compound & symmetry & method & bulk modulus B [GPa] \\
\hline
tetragonal Al$_{2}$ZnCuLa & I$\bar{4}$m2 & HSE06 & 77 \\
tetragonal AlGa$_{4}$N$_{5}$ & I$\bar{4}$ & HISS & 219 \\
orthorhombic ZnBeS$_{2}$ & Pmn2$_{1}$ & SevenNet-l3i5 (machine-learned potential) & 79 \\
tetragonal Ni$_{2}$LaP$_{2}$ & I4/mmm & PET-OMAD-S (machine-learned potential) & 120 \\
Ba2P & Fm-3m & PET-OMAD-S (machine-learned potential) & 35 \\
La3Au3SbAs2H3 & R3 & PBEsol & 86 \\
Pd3B2 & R-3c & PET-OMAD-S (machine-learned potential) & 213 \\
CaGaAlS4 & P4/nbm & PET-OMAD-S (machine-learned potential) & 40 \\